Computed values

ordered InP0.25As0.25Sb0.5 [R3m], at 2 GPa
functional: r2SCAN
remark: without LO-TO splitting
ω_max(Γ): 311 cm⁻¹

SrHfPdAs2 [I-4m2], using the SrHfNiAs2 cell parameters
functional: PET-OMat-S (machine-learned potential)
remark: without LO-TO splitting
ω_max(Γ): 217 cm⁻¹